Computed values

r²SCAN predicts that ScZnGaSi in No. 47 has an electrical resistivity at 300 K of 14.6 μΩ·cm.
r²SCAN gives B₄N₃As in No. 156 ((0001) biaxial strain, ε_∥ = +2.4%, ε_⊥ = 0) an electrical resistivity at 300 K of 76.2 μΩ·cm.
GGA-PBEsol gives Ru2Cu in I4/mmm an electrical resistivity at 300 K of 6.8 μΩ·cm.
GGA-PBEsol predicts that BaPdInSn2 in I4mm has an electrical resistivity at 300 K of 22.2 μΩ·cm.
GGA-PBEsol predicts that Ti₂MoGa₂ in No. 12 has an electrical resistivity at 300 K of 54.8 μΩ·cm.
r²SCAN predicts that PtIr₂CuAl₄ in No. 99 has an electrical resistivity at 300 K of 17.4 μΩ·cm.
GGA-PBEsol gives Zr₂Ta₃Ir in No. 166 an electrical resistivity at 300 K of 20.4 μΩ·cm.
r²SCAN gives AuCu2Zn in P4/mmm an electrical resistivity at 300 K of 4.8 μΩ·cm.
GGA-PBEsol predicts that TiZrB2 in Amm2 has an electrical resistivity at 300 K of 24.1 μΩ·cm.
r²SCAN gives Ta in No. 229 (sheared by +4.5% between the [110] and [001] axes) an electrical resistivity at 300 K of 15.5 μΩ·cm. Measurements on unstrained Ta (bcc, Im-3m) find a resistivity of 12.5 μΩ cm (293 K).
GGA-PBEsol gives ZrWMoN₂ in No. 9 an electrical resistivity at 300 K of 53.5 μΩ·cm.
GGA-PBEsol gives NiAs-type ScTe in No. 194 an electrical resistivity at 300 K of 45.9 μΩ·cm.
GGA-PBEsol predicts that MgTaZn₂ in No. 225 (remark: doubtful: two programs disagree under PBEsol) has an electrical resistivity at 300 K of 33.0 μΩ·cm.
GGA-PBEsol gives TiMoNi2Zn2 in P-3m1 an electrical resistivity at 300 K of 27.4 μΩ·cm.
r²SCAN gives RuRh in No. 141 an electrical resistivity at 300 K of 10.1 μΩ·cm.
r²SCAN gives VMo in No. 35 (fixed NbMo cell) an electrical resistivity at 300 K of 21.7 μΩ·cm.